DFT results

| Formula | Space group | Functional | Electronic density of states near the Fermi level (within about 0.4 eV) [states/eV per atom] |
|---|---|---|---|
| trigonal NbWOs6 | P-3m1, #164 | SG4 | 0.898 |